First-principles data

r2SCAN run on tetragonal Mn6C3Sb2 in P42/m, face: (2 1 1) finished: area-averaged γ of the equilibrium crystal shape (ECS) = 0.95 J/m², area fraction of the dominant facet family in the Wulff shape = 53 %, flatness of the Wulff polyhedron = 1, Wulff shape elongation = 1.16, sphericity of the Wulff shape = 0.90, nanoparticle formation energy (size 5 nm) = 0.070 eV per atom
r2SCAN+U run on CsNi12AlTi2O18 in C2/m finished: area-averaged γ of the equilibrium crystal shape (ECS) = 0.62 J/m², area fraction of the dominant facet family in the Wulff shape = 62 %, flatness of the Wulff polyhedron = 3.14, Wulff shape elongation = 1.07, sphericity of the Wulff shape = 0.69, nanoparticle formation energy (size 5 nm) = -1.668 eV per atom
r2SCAN+U run on Li3CuF6 in R-3 finished: area-averaged γ of the equilibrium crystal shape (ECS) = 0.45 J/m², area fraction of the dominant facet family in the Wulff shape = 55 %, flatness of the Wulff polyhedron = 1, Wulff shape elongation = 1.11, nanoparticle formation energy (size 5 nm) = -2.534 eV per atom
r2SCAN run on monoclinic Ga4O5 (gallium oxide) in C2/m finished: area-averaged γ of the equilibrium crystal shape (ECS) = 0.32 J/m², area fraction of the dominant facet family in the Wulff shape = 68 %, flatness of the Wulff polyhedron = 4.17, Wulff shape elongation = 1.29, sphericity of the Wulff shape = 0.61, nanoparticle formation energy (size 5 nm) = -1.750 eV per atom
r2SCAN+rVV10 run on monoclinic Cs3CuSi2Te2S4 in C2/c finished: area-averaged γ of the equilibrium crystal shape (ECS) = 0.22 J/m², area fraction of the dominant facet family in the Wulff shape = 35 %, flatness of the Wulff polyhedron = 1.29, Wulff shape elongation = 1.7, sphericity of the Wulff shape = 0.85, nanoparticle formation energy (size 5 nm) = -0.874 eV per atom
r2SCAN run on tetragonal AlZr2O4(AsO4) in I-4 finished: area-averaged γ of the equilibrium crystal shape (ECS) = 1.32 J/m², area fraction of the dominant facet family in the Wulff shape = 68 %, flatness of the Wulff polyhedron = 1, Wulff shape elongation = 1.1, sphericity of the Wulff shape = 0.93, nanoparticle formation energy (size 5 nm) = -2.824 eV per atom
r2SCAN run on Dy2Hf2O7 pyrochlore (remark: with most of the surface rearranged) finished: area-averaged γ of the equilibrium crystal shape (ECS) = 1.31 J/m², area fraction of the dominant facet family in the Wulff shape = 100 %, flatness of the Wulff polyhedron = 1, Wulff shape elongation = 1, sphericity of the Wulff shape = 0.93, nanoparticle formation energy (size 5 nm) = -3.716 eV per atom
r2SCAN run on NaHf2SnB3 in P-3m1 finished: area-averaged γ of the equilibrium crystal shape (ECS) = 0.70 J/m², area fraction of the dominant facet family in the Wulff shape = 74 %, flatness of the Wulff polyhedron = 5.1, Wulff shape elongation = 1, sphericity of the Wulff shape = 0.60, nanoparticle formation energy (size 5 nm) = -0.601 eV per atom